First-principles data

HSE06 predicts that Sr<sub>8</sub>V<sub>6</sub>O<sub>19</sub> (space group #12) has a calculated band gap of 0.00 eV.
r2SCAN+rVV10 gives Ni3Bi2Se2 (space group R-3m) a formation energy of -0.17 eV per atom.
r2SCAN predicts that Ta<sub>5</sub>Mo<sub>4</sub>Fe(11-20) (space group #166) has a work function of 4.63 eV.
HSE06+D3 predicts that Bi<sub>2</sub>OS<sub>2</sub> (space group #129) has a net magnetic moment of 0.00 μB per atom.
PBEsol gives NiAs-type platinum monobismuthide (space group #194) a shear modulus of 33 GPa and a Young's modulus of 91 GPa.
r2SCAN gives the (011) surface of YZrO3 (space group C2) (remark: may be polar) a surface energy of 0.98 J/m².
r2SCAN predicts that NbIrZn (space group F-43m) has a volume of 18.1 Å³ per atom.
r2SCAN predicts that Zr<sub>3</sub>AlN (space group #63) has a surface energy of the lowest termination of the easiest face at the N-rich limit of 1.81 J/m² and a work function of the lowest termination of the easiest face at the N-rich limit of 3.73 eV.